| Formula | Symmetry | Method | C44 [GPa] | Voigt-Reuss-Hill Poisson ratio ν<sub>VRH</sub> | Longitudinal sound speed in the polycrystalline material [km s⁻¹] | Transverse sound velocity v<sub>t</sub> of the polycrystalline aggregate [km s⁻¹] | Debye temperature from elastic constants [K] |
|---|---|---|---|---|---|---|---|
| Pb<sub>2</sub>Li<sub>2</sub>YCa | P-3m1, trigonal | PET-OMat-S (machine-learned potential) | 25.43 | 0.192 | 3.457 | 2.134 | 238.3 |
| InNbTaB | P-3m1, trigonal | MACE-MPA-0 (machine-learned potential) | 77.65 | 0.292 | 4.909 | 2.661 | 347.0 |